First-principles data

monoclinic BaBi$_2$O$_4$ (No. 12) was studied in DFT-HSE06, where its calculated band gap equals 3.91 eV.
Within DFT-r2SCAN, the tetragonal MoNi$_8$ (100) surface (No. 139) is found to have a surface energy of 2.48 J/m².
Within the Bethe-Salpeter equation for an X-ray absorption spectrum (on r²SCAN's bands), tetragonal ThP$_2$S$_6$ (No. 84) (remark: at one of S's 2 sites) is found to have a cross-section at the first peak of the S K edge by the Bethe-Salpeter equation of 0.33 Mb.
Within DFT-r2SCAN, tetragonal FePd$_8$ (No. 139) is found to have a density of 11.38 g/cm³, an energy above competing phases of -8 meV/atom, a cohesive energy of 4.26 eV/atom and a states at Fermi level of 0.76 per eV per atom.
Within DFT-HSE06, tetragonal ordered Mg$_{0.5}$Hg$_{0.25}$Cd$_{0.25}$Se (No. 121) is found to have a calculated least direct gap of 1.98 eV and a calculated band gap with spin-orbit coupling of 1.85 eV.
Within phonons at Γ and the response to a field (r²SCAN), monoclinic Y$_2$O$_2$(O$_2$) (No. 12) is found to have a static permittivity, as AMSET was given it of 11.6 and a polar phonon's effective energy of 66 meV.
tetragonal SrAu$_2$S$_2$ (No. 141) was studied in HSEsol, where its calculated least direct gap equals 2.32 eV, its density equals 7.67 g/cm³ and its energy above competing phases equals -3 meV/atom.
monoclinic CaHoV$_2$O$_6$ (No. 4) was studied in HSE06, on the structure from r²SCAN+U, where its electronic permittivity equals 5.46.
Within PBEsol, harmonic, cubic HfNb$_3$C$_4$ (No. 221) is found to have a lowest optical phonon at Γ (negative if imaginary) by PBEsol of 183 cm⁻¹, a highest phonon at Γ without the LO shift by PBEsol of 643 cm⁻¹, a lowest phonon among the waves that double the cell (negative if imaginary) by PBEsol of 79 cm⁻¹, a most imaginary phonon (negative, or 0 if there is none) by PBEsol of 0 cm⁻¹, a top of the phonon spectrum by PBEsol of 725 cm⁻¹ and a mean phonon frequency by PBEsol of 382 cm⁻¹.
Within r²SCAN+DMFT at 600 K, orthorhombic CuPtO$_2$ (No. 47) (double counting: following, bands: r2scan, kelvin: 600) is found to have a resistivity's change with a tenth of the assumed scattering rate of 90 %.
hexagonal SmCuAl (No. 189) was studied in DFT-r2SCAN, where its width of the hyperbolic range of photon energy equals 0.00 eV, its chroma C* equals 2, its lightness L* equals 79, its redness a* equals -1, its yellowness b* equals 2 and its least plasma energy over polarisations equals 2.65 eV.
Within DFT-r2SCAN, SrBiO3 (P21/c) is found to have a formation energy of -2.00 eV per atom.
rhombohedral Hf$_3$TiC$_4$ (No. 166) (spin-orbit: if heavy) was studied in Eliashberg theory (on r²SCAN's linear response, with PBEsol's spin-orbit correction), where its superconducting temperature by isotropic Eliashberg theory in r2SCAN, with any correction for spin-orbit coupling equals 0.0 K, its superconducting temperature by anisotropic Eliashberg theory in r2SCAN, with any correction for spin-orbit coupling equals 0.0 K, its electron-phonon coupling λ equals 0.20, its logarithmic mean energy of the phonons that couple equals 40.1 meV, its Sommerfeld coefficient γ in r2SCAN, with any correction for spin-orbit coupling equals 2.50 mJ/(mol K²) and its product of λ and the phonons' mean square energy in r2SCAN, with any correction for spin-orbit coupling equals 523 meV².
cubic V$_3$Sb (No. 221) was studied in DFT-r2SCAN, where its shear modulus equals 73 GPa and its Young's modulus equals 193 GPa.
Within DFT-HSE06, β-Ca2SiO4 (P21/c) (temperature: 300) is found to have a lattice thermal conductivity along c at 300 K by the Boltzmann equation in HSE06 of 2.23 W/(m K).
Within strained cells' levels (r²SCAN, without spin-orbit coupling), orthorhombic SrBiO$_2$Cl (No. 63) is found to have an electrons' deformation potential of 2.5 eV.
Within phonons alone in r²SCAN, at 300 K, orthorhombic Sc$_6$Ru$_5$Ag (No. 71) is found to have a mean free path of electrons at 300 K in r2SCAN of 14.2 nm.
monoclinic BaMgCrF$_7$ (No. 14) was studied in r²SCAN+U, where its formation energy equals -3.68 eV per atom.
Within r²SCAN+rVV10, Rb2HgGeTe4 (I-42m) is found to have a density of 5.69 g/cm³, an energy above competing phases of -20 meV/atom and a cohesive energy of 2.70 eV/atom.
YIn2Sn (P4/mmm) was studied in DFT-r2SCAN, where its net magnetic moment equals 0.00 μB per atom.
Within phonons alone in PBEsol, at 300 K, La3Ni4Ge4 (Immm) is found to have a mean free path of electrons at 300 K of 2.3 nm.
La2Mn3FeSi4 (P-4m2) was studied in DFT-r2SCAN, where its largest atomic moment equals 3.61 μB, its magnetisation equals 0.18 T, its size of the spin polarisation at Fermi level equals 4 % and its lead of parallel spins over the best other order equals -105 meV per magnetic atom.
the rhombohedral Y$_3$Rh$_4$Hg (10$\bar{1}$0) surface (No. 166) was studied in DFT-r2SCAN, where its surface energy equals 1.51 J/m².
Within DFT-HSE06, CaSiTeO6 (P312) is found to have a volume of 11.8 Å³ per atom.
Ca3SnSe4 (P4/mmm) was studied in DFT-HSE06, where its calculated least direct gap equals 0.70 eV.
cubic ZnSc$_2$Se$_4$ (No. 227) was studied in DFT-r2SCAN, where its formation energy equals -1.64 eV per atom.
Within DFT-r2SCAN, hexagonal SrZnSi (No. 194) is found to have a shear modulus of 44 GPa and a Young's modulus of 103 GPa.
monoclinic RbCO$_2$N$_4$ (No. 15) was studied in a calculation of effective masses (r²SCAN on HSE06's structure, without spin-orbit coupling), where its electrons' distance to the next band at their edge equals 0.25 eV, its holes' least distance to the next band, among the states near their edge equals 0.00 eV, its hole mass in the lightest direction equals 20.69 mₑ, its distance from the holes' edge to the other spin's equals 0.00 eV and its holes' distance to the next band at their edge equals 0.11 eV.
Within DD-r²SCANH with spin-orbit coupling, orthorhombic Ag$_2$GeS$_3$ (No. 36) is found to have an excess of the least direct gap over the band gap by DD-r2SCANH of 0.16 eV.
Within Boltzmann equation in the hybrid HSE06, triclinic V$_4$O$_5$F$_7$ (No. 1) (remark: without scattering by spins) is found to have a ratio of the lattice thermal conductivity in HSE06 at 300 K in the best direction to that in the worst of 1.51, a lattice thermal conductivity in HSE06 at 300 K in the worst direction of 3.47 W/(m K) and a mean lattice thermal conductivity at 300 K by the Boltzmann equation in HSE06 of 4.40 W/(m K).
orthorhombic Cu$_2$NiTeO$_6$ (No. 24) was studied in HSE06, on the structure from r²SCAN+U, of the electrons alone, at long wavelengths, where its refractive index in HSE06 equals 2.081 and its birefringence in HSE06 equals 0.012.
K2NaInSb2 (Cmce) was studied in DFT-HSE06, where its calculated band gap equals 1.27 eV.